First-principles data

disulphur dichloride (Fdd2, #43) by HSE06 → computed minimum direct band gap 3.82 eV, computed band gap in the presence of spin-orbit coupling 3.77 eV
TiAlRbO$_{4}$ (Pna2$_{1}$, #33) by r2SCAN shifted to the HSE06 gap → long-wavelength index of refraction 1.68, high-frequency dielectric constant ε$_{∞}$ 2.83, refractive index at 589 nm 1.71, long-wavelength birefringence 0.008, 589 nm birefringence 0.009, ν$_{d}$ 39
ScSi$_{4}$B$_{18}$C (C2/m, #12) by r²SCAN → energy offset between the first and second valence bands 0.00 eV
Ge2SbTe4 (C2/m) by r2SCAN+rVV10 → Sb quadrupolar coupling magnitude 68.8 MHz, highest-frequency Sb NQR line 18.8 MHz
K2HgSiTe4 (I-42m) by HSE06 → computed minimum direct band gap 1.48 eV, computed band gap in the presence of spin-orbit coupling 1.23 eV, computed direct band gap with SOC 1.40 eV
TbSeO$_{3}$Cl (Pnma, #62) by HSE06 (remark: 4f levels left out) → computed minimum direct band gap 6.12 eV
In$_{3}$Nb$_{2}$Hf$_{4}$C$_{3}$ (C2/c, #15) by r²SCAN → V/N 16.9 Å3/atom
GaPdNiBa (R3m, #160) by r²SCAN → reflectivity at 450 nm 52 %, reflectivity at 550 nm 51 %, reflectivity at 633 nm 54 %, reflectivity at 650 nm 54 %
Pd3CuAs (P21/m) by r²SCAN → abs. cross section per particle volume (small sphere in water, 400–700 nm) 18 μm²/μm³, abs. cross section per particle volume (small sphere in water, 700–1350 nm) 4.6 μm²/μm³
Fr2MoOF5 (I4mm) by r2SCAN+U → first-neighbor distance r(Mo–O) 1.70 Å, first-neighbor distance r(Mo–F) 1.97 Å, first-neighbor distance r(Fr–F) 3.25 Å
ZnRh$_{4}$ZrSc$_{2}$ (R$\bar{3}$m, #166) by r²SCAN → first-neighbor distance r(Sc–Rh) 2.63 Å, first-neighbor distance r(Zr–Rh) 2.70 Å, first-neighbor distance r(Rh–Zn) 2.75 Å
La8Ir3Pt2 (P-1) by r²SCAN → electron occupation of the 5d subshell per lanthanum atom 2.1, E$_{F}$-referenced center of mass of the occupied La 5d partial DOS -2.27 eV, electron occupation of the 4f subshell per lanthanum atom 0.2, E$_{F}$-referenced center of mass of the occupied La 4f partial DOS -2.36 eV, electron occupation of the 5d subshell per iridium atom 8.0, E$_{F}$-referenced center of mass of the occupied Ir 5d partial DOS -2.73 eV
Ti6RhSb2 (P-62m) by r²SCAN → ρλ product along the least favorable axis 47.1 ×10⁻¹⁶ Ω m²
Mo$_{4}$VTi$_{3}$ (Immm, #71) by r²SCAN → V/N 15.4 Å3/atom
WAlBa$_{2}$O$_{6}$ (I4/mmm, #139) by r2SCAN+U → elastic stiffness constant C$_{11}$ 330 GPa, elastic stiffness constant C$_{12}$ 79.1 GPa, elastic stiffness constant C$_{13}$ 125 GPa, elastic stiffness constant C$_{33}$ 256 GPa, elastic stiffness constant C$_{44}$ 101 GPa, elastic stiffness constant C$_{66}$ 68.3 GPa
Mo$_{2}$W$_{3}$Nb$_{2}$ (R$\bar{3}$m, #166) by r²SCAN → ε″ (interband, 3 eV) 23, ε″ (interband, 5 eV) 25
La$_{6}$P$_{2}$OSe$_{3}$ (C2/m, #12) by r2SCAN+rVV10 → elastic stiffness constant C$_{46}$ -11.9 GPa
C$_{24}$H$_{40}$FeN$_{2}$O$_{4}$ (P$\bar{1}$, #2) by r2SCAN+rVV10 → EFG tensor eigenvalue V$_{zz}$ for N 3.11 ×10²¹ V/m², EFG asymmetry parameter η at the N site 0.25, N quadrupolar coupling magnitude 1.54 MHz, highest-frequency N NQR line 1.25 MHz, EFG tensor eigenvalue V$_{zz}$ for Fe 11.2 ×10²¹ V/m², EFG asymmetry parameter η at the Fe site 0.24
Y3BiO6 (Cmc21) by r²SCAN → electron band mass 1.10 m0
C$_{24}$H$_{28}$B$_{2}$N$_{4}$Ni (P$\bar{1}$, #2) by r2SCAN+rVV10 → electron occupation of the 2p subshell per nitrogen atom 3.5, VBM-referenced center of mass of the occupied N 2p partial DOS -5.74 eV, electron occupation of the 1s subshell per hydrogen atom 0.7, VBM-referenced center of mass of the occupied H 1s partial DOS -5.92 eV, electron occupation of the 3d subshell per nickel atom 8.5, VBM-referenced center of mass of the occupied Ni 3d partial DOS -1.15 eV
AgSbSeS (P4/mmm, #123) by r²SCAN → real dielectric function ε$_{1}$(633 nm) -6.3, ε″(633 nm) 18
Pd$_{3}$CrTi$_{4}$ (P4/mmm, #123) by r²SCAN → DOS at E$_{F}$ 0.68 per eV per atom
caesium sodium bismuth chloride (Fm$\bar{3}$m, #225) by r2SCAN+rVV10 → electron occupation of the 5p subshell per cesium atom 6.0, VBM-referenced center of mass of the occupied Cs 5p partial DOS -6.47 eV, electron occupation of the 6s subshell per bismuth atom 2.0, VBM-referenced center of mass of the occupied Bi 6s partial DOS -8.62 eV, electron occupation of the 6p subshell per bismuth atom 1.8, electron occupation of the 3p subshell per chlorine atom 5.6
Al$_{4}$Zn$_{4}$Ag$_{3}$ (P$\bar{1}$, #2) by r²SCAN → elastic shear modulus 21.5 GPa, modulus of elasticity in tension 59.8 GPa, Poisson's ratio 0.39, D$_{calc}$ 6.64 g cm⁻³, bulk modulus −V(∂P/∂V) 85.6 GPa, universal anisotropy factor A$_{U}$ 3.8